LiNiUSe3 (space group P21/m)
functional: hybrid DFT (HSE06)
calculated minimum direct band gap: 1.10 eV

Zr4MnCu3 (space group P4/mmm)
functional: DFT (r2SCAN)
formation energy per atom: -0.1 eV/atom

Ti4Nb4Ru (space group Fmmm)
functional: DFT (r2SCAN)
ε″ (interband, 3 eV): 20
ε″ (interband, 5 eV): 13

Ti3Ni3Pt2 (space group Pmmm)
functional: DFT (r2SCAN)
shear modulus μ: 83.7 GPa
E-modulus: 221 GPa
Poisson coefficient: 0.32
volumetric mass density: 10.9 g/cc
hydrostatic bulk modulus: 202 GPa
universal anisotropic index: 0.39

NaPbSI (space group R3m)
functional: r2SCAN+rVV10
mean energy of the filled iodine 5p states measured from the valence band edge: -1.85 eV

Ca3Al2Ge3O12 garnet
functional: hybrid DFT (HSE06)
calculated minimum direct band gap: 5.68 eV
calculated Eg (with SOC): 5.68 eV
measured: optical gap 6.0 eV (garnet, approximate, absorption edge near 210 nm, diffuse reflectance)

Bi2O3 (space group P-421c)
functional: GW (G₀W₀@r2SCAN)
calculated electronic band gap: 2.9 eV
measured: band gap 2.58 eV (β, tetragonal)

Sr10Si10O (space group Immm)
functional: DFT (r2SCAN)
reflectance at a wavelength of 450 nm: 35 %
reflectance at a wavelength of 550 nm: 35 %
reflectance at a wavelength of 633 nm: 38 %
reflectance at a wavelength of 650 nm: 37 %

Ac5Ru2O12 (space group C2/m)
functional: DFT (r2SCAN)
distance to the convex hull: 0.0 meV per atom
cohesive energy per atom: 6.26 eV/atom
volumetric mass density: 8.05 g/cc
E_form (SOC): -2.870 eV/atom

Sc2Mg2Zn (space group Cmmm)
functional: DFT (r2SCAN)
formation energy per atom: -0.1 eV/atom

Ti5NbAl4 (space group P4/mmm)
functional: DFT (r2SCAN)
occupation n_3d per Ti atom: 3.0
DOS-weighted average of E − EF over occupied Ti 3d states: -1.48 eV
occupation n_4d per Nb atom: 4.5
DOS-weighted average of E − EF over occupied Nb 4d states: -1.40 eV
occupation n_3p per Al atom: 2.4
DOS-weighted average of E − EF over occupied Al 3p states: -2.95 eV

Ca2TaWO6 (space group P21/c)
functional: r2SCAN+U
density of states effective mass for electrons: 3.9 m₀
300 K effective density of conduction-band states NC: 1.9e+20 per cm³
energy offset of the next same-spin conduction band: 0.00 eV
hole mass: 8.0 m₀
hole DOS effective mass: 12 m₀
NV (300 K): 1e+21 per cm³

La4Rh3 (space group I-43d)
functional: DFT (r2SCAN)
real part of the dielectric constant at a wavelength of 633 nm: 1.1
imaginary relative permittivity (2nk) at 633 nm: 24

Sr2ZnBiSb (space group Cmc21)
functional: r2SCAN+rVV10
electron effective mass m*: 0.23 m₀

K2Pd(CO3)2 (space group C2/m)
functional: DFT (r2SCAN)
volume per atom: 14 Å3/atom

AgMnBr4 (space group C2/m)
functional: hybrid DFT (HSE06)
calculated electronic band gap: 0.0 eV